Calculated properties

CaCuRhF6 [P42nm] was studied in DFT-r2SCAN, where its band-gap shift per unit pressure equals 4.5 meV/GPa, its calculated band gap volume deformation potential equals -0.39 eV, its calculated volume deformation potential of the minimum direct band gap equals -0.39 eV and its bulk modulus (K) equals 87.2 GPa.
Within DFT-r2SCAN, ScAu5 [Cmmm] is found to have a Sc 3d PDOS at EF (states/eV/Sc atom) of 0.67 and an Au 5d PDOS at EF (states/eV/Au atom) of 0.086.
Li2CrTi2S6 [C2/m] was studied in DFT-HSE06, where its calculated Eg^dir equals 1.11 eV.
MoTl3Br7 [Cm, No. 8] was studied in r2SCAN+U+rVV10, where its thallium 6s occupation number per atom equals 1.9, its Tl 6s-band center vs. VBM (occupied states) equals -4.39 eV, its thallium 6p occupation number per atom equals 0.9, its molybdenum 4d occupation number per atom equals 4.6, its Mo 4d-band center vs. VBM (occupied states) equals -3.26 eV and its bromine 4p occupation number per atom equals 5.3.
Within DFT-r2SCAN, Zr2Ir3Al [P63/mmc] is found to have an Ir–Al nearest-neighbor distance of 2.52 Å and a Zr–Ir nearest-neighbor distance of 2.87 Å.
BiAu3Mg2 [P4/mmm, No. 123] was studied in DFT-r2SCAN, where its Mg–Au nearest-neighbor distance equals 2.79 Å and its Au–Bi nearest-neighbor distance equals 3.23 Å.
InAg3 [P63/mmc, No. 194] was studied in DFT-r2SCAN, where its volume-specific absorption cross-section σ_abs/V of a small sphere in H₂O (400–700 nm) equals 21 μm²/μm³ and its volume-specific absorption cross-section σ_abs/V of a small sphere in H₂O (700–1350 nm) equals 1.5 μm²/μm³.
potassium tetrachlorocobaltate (K2CoCl4) [P21/c, No. 14] was studied in r2SCAN+U+rVV10, where its total magnetic moment per atom equals 0.00 μB/atom.
Au2CuPd5 [I4/mmm, No. 139] was studied in DFT-r2SCAN, where its enthalpy of formation equals -0.08 eV atom⁻¹.
AlNb6Te [Pm-3, No. 200] was studied in DFT-r2SCAN, where its average Bader charge of Nb equals 0.21 e, its average Bader charge of Al equals -0.03 e and its average Bader charge of Te equals -1.23 e.
Within r2SCAN+rVV10, K2PtP2 [Cmcm] is found to have a potassium 3p occupation number per atom of 6.0, a K 3p-band center vs. VBM (occupied states) of -15.37 eV, a platinum 5d occupation number per atom of 9.0, a Pt 5d-band center vs. VBM (occupied states) of -3.43 eV, a phosphorus 3p occupation number per atom of 3.9 and a P 3p-band center vs. VBM (occupied states) of -3.65 eV.
Within DFT-r2SCAN, In2Y5Ge2 [Cmce, No. 64] is found to have an yttrium 4d occupation number per atom of 2.0, an occupied Y 4d band centre relative to EF of -1.79 eV, an indium 5s occupation number per atom of 1.3, an occupied In 5s band centre relative to EF of -5.49 eV, an indium 5p occupation number per atom of 2.4 and an occupied In 5p band centre relative to EF of -1.40 eV.